First-principles data

formula & space group & method & remark & energy of mixing ΔE_mix (reference states: FeB and CoB, both in space group Pnma) [meV/atom] \\
\hline
Co3FeB4 & #36 & OFR2 & doubtful: it includes the strain energy of another functional's geometry & 22.60 \\